Task: estimate the SevenNet-0+D3(BJ) (machine-learned potential) result for N incorporated on the O sublattice (site 1 of 2) in orthorhombic Mg<sub>2</sub>ZnO<sub>3</sub> [Immm, #71] (1 in 15).
Answer: substitutional energy 4.50 eV